DFT results

Within PBE0-D3(BJ)//ωB97X-D3(BJ), the gas-phase adduct of RuF5 with HCOOH preceding protonolysis to Ru(HCOO)F4 and HF (total spin 3/2) (remark: not checked against measurements) is found to have an enthalpy at 298 K relative to the separated reactants of -165.7 kJ/mol.
Within r2SCAN-D4//ωB97X-D3(BJ), the complex of Ta(CH3O)4(SiH3) with SiH3OCH3 resulting from gas-phase silyl group transfer between Ta(CH3O)5 and Si2H6 (multiplicity: singlet) (remark: not checked against measurements) is found to have an enthalpy at 298 K relative to the separated reactants of 6.3 kJ/mol.
Within ωB97M-V//ωB97X-D3(BJ), the reactant complex of the gas-phase ligand exchange Hf(N(CH3)2)3Cp + AlCl3 → Hf(N(CH3)2)3Cl + AlCpCl2 (multiplicity: singlet) (remark: not checked against measurements) is found to have an enthalpy at 298 K relative to the separated reactants of -196.2 kJ/mol.
Within PW6B95-D3(BJ)//ωB97X-D3(BJ), the entrance-channel complex of the gas-phase ReCl5 + SiHCl3 → Re(SiCl3)Cl4 + HCl silylation (S = 1) (remark: not checked against measurements; strong spin-orbit coupling is left out) is found to have an enthalpy at 298 K relative to the separated reactants of -14.6 kJ/mol.
Within r2SCAN-D4//ωB97X-D3(BJ), the reactant adduct in the vapor-phase ligand-exchange step In(C2H5)(CH3)2 + Zn(C2H5)2 → In(C2H5)2(CH3) + Zn(C2H5)(CH3) (multiplicity: singlet) (remark: not checked against measurements) is found to have an enthalpy at 298 K relative to the separated reactants of -32.9 kJ/mol.
the gas-phase adduct of WO(OH)Cl3 with H2O preceding protonolysis to WO(OH)2Cl2 and HCl (multiplicity: singlet) was studied in ωB97M-V//ωB97X-D3(BJ) (remark: not checked against measurements), where its enthalpy at 298 K relative to the separated reactants equals -69.8 kJ/mol.
the reactant complex of the gas-phase insertion Pt(CH3)2(CO)2 + SiCl2 → Pt(SiCl2CH3)(CH3)(CO)2 (singlet) was studied in r2SCAN-D4//ωB97X-D3(BJ) (remark: not checked against measurements), where its enthalpy at 298 K relative to the separated reactants equals -60.3 kJ/mol.
the Hf(CH3O)3(HCHO)···OH product complex formed by gas-phase abstraction from Hf(CH3O)4 by atomic oxygen (S = 1) was studied in PW6B95-D3(BJ)//ωB97X-D3(BJ) (remark: not checked against measurements), where its enthalpy at 298 K relative to the separated reactants equals -109.5 kJ/mol.
the reactant complex of the gas-phase protolysis Al(CH3)2Cl + PH3 → Al(CH3)(PH2)Cl + CH4 (singlet) was studied in PW6B95-D3(BJ)//ωB97X-D3(BJ) (remark: not checked against measurements), where its enthalpy at 298 K relative to the separated reactants equals -49.7 kJ/mol.
the reactant complex of the gas-phase protolysis Hf(OH)2Cl2 + H2O → Hf(OH)3Cl + HCl (singlet) was studied in PW6B95-D3(BJ)//ωB97X-D3(BJ) (remark: not checked against measurements), where its enthalpy at 298 K relative to the separated reactants equals -57.5 kJ/mol.
the product complex of the vapor-phase ligand redistribution ReF6 + Al(C2H5)3 → Re(C2H5)F5 + Al(C2H5)2F (multiplicity = 2) was studied in ωB97M-V//ωB97X-D3(BJ) (remark: not checked against measurements; strong spin-orbit coupling is left out), where its enthalpy at 298 K relative to the separated reactants equals -238.5 kJ/mol.
the product complex of the vapor-phase ligand redistribution TiH3F + SiH4 → TiH4 + SiH3F (multiplicity: singlet) was studied in r2SCAN-D4//ωB97X-D3(BJ) (remark: not checked against measurements), where its enthalpy at 298 K relative to the separated reactants equals 48.4 kJ/mol.
Within PW6B95-D3(BJ)//ωB97X-D3(BJ), the reactant complex of the gas-phase abstraction Cu(Me-amd) + Cl → Cu(CH3NC(CH3)NCH2) + HCl (doublet; Me-amd: N,N'-dimethylacetamidinate) (remark: not checked against measurements) is found to have an enthalpy at 298 K relative to the separated reactants of -329.2 kJ/mol.
the RhF6·CH3C(O)OH adduct preceding gas-phase protolysis to Rh(CH3C(O)O)F5 and HF (total spin 3/2) was studied in r2SCAN-D4//ωB97X-D3(BJ) (remark: not checked against measurements), where its enthalpy at 298 K relative to the separated reactants equals -50.7 kJ/mol.
Within ωB97M-V//ωB97X-D3(BJ), the reactant complex of the gas-phase oxidative addition MoBr4 + CH3OH → MoH(CH3O)Br4 (triplet) (remark: not checked against measurements) is found to have an enthalpy at 298 K relative to the separated reactants of -73.1 kJ/mol.
the product complex of the gas-phase protolysis Rh(MeCp)(chd) + HI → Rh(chd)I + MeCpH (singlet; MeCpH: 1-methylcyclopentadiene, chd: 1,3-cyclohexadiene) was studied in PW6B95-D3(BJ)//ωB97X-D3(BJ) (remark: not checked against measurements), where its enthalpy at 298 K relative to the separated reactants equals -47.1 kJ/mol.
Within PBE0-D3(BJ)//ωB97X-D3(BJ), the product complex of the vapor-phase ligand redistribution Ga(CH3)F2 + Al(CH3)3 → Ga(CH3)2F + Al(CH3)2F (multiplicity: singlet) (remark: not checked against measurements) is found to have an enthalpy at 298 K relative to the separated reactants of -272.4 kJ/mol.
Within ωB97M-V//ωB97X-D3(BJ), the product-side complex on the gas-phase pathway from MoO2Br2 + Si(NH2)3 to MoOBr2 + Si(O)(NH2)3 (doublet; second reactant: a molecular model of a K centre, which is a threefold Si with an unpaired electron; surface modeled: silicon nitride) (remark: not checked against measurements) is found to have an enthalpy at 298 K relative to the separated reactants of -389.9 kJ/mol.
Within ωB97M-V//ωB97X-D3(BJ), the gas-phase adduct of ScBrF2 with HF preceding protonolysis to ScF3 and HBr (multiplicity: singlet) (remark: not checked against measurements) is found to have an enthalpy at 298 K relative to the separated reactants of -79.3 kJ/mol.
Within PBE0-D3(BJ)//ωB97X-D3(BJ), the reactant complex of the gas-phase abstraction Rh(MeCp)(chd) + O → Rh(cyclo[CH2CHCHCHCHCH])(MeCp) + OH (triplet; chd: 1,3-cyclohexadiene) (remark: not checked against measurements) is found to have an enthalpy at 298 K relative to the separated reactants of -178.7 kJ/mol.
Within r2SCAN-D4//ωB97X-D3(BJ), the product complex of the gas-phase abstraction Cu(hfac)(cod) + OH → Cu(cyclo[CH2CH2CHCHCH2CHCHCH])(hfac) + H2O (doublet; cod: 1,5-cyclooctadiene, hfac: hexafluoroacetylacetonate) (remark: not checked against measurements) is found to have an enthalpy at 298 K relative to the separated reactants of -168.8 kJ/mol.
Within PW6B95-D3(BJ)//ωB97X-D3(BJ), the MoI4···SiCl2 reactant complex on the gas-phase insertion pathway to Mo(SiCl2I)I3 (S = 1) (remark: not checked against measurements) is found to have an enthalpy at 298 K relative to the separated reactants of -41.8 kJ/mol.
Within r2SCAN-D4//ωB97X-D3(BJ), the complex of In(SiCl3)Cl2 with SiCl4 resulting from gas-phase silyl group transfer between InCl3 and Si2Cl6 (multiplicity: singlet) (remark: not checked against measurements) is found to have an enthalpy at 298 K relative to the separated reactants of -48.7 kJ/mol.
an intermediate of the gas-phase ligand exchange YCp3 + AlH3 → YHCp2 + AlH2Cp (singlet state, after bond formation but before bond cleavage) was studied in PW6B95-D3(BJ)//ωB97X-D3(BJ) (remark: not checked against measurements), where its enthalpy at 298 K relative to the separated reactants equals -86.3 kJ/mol.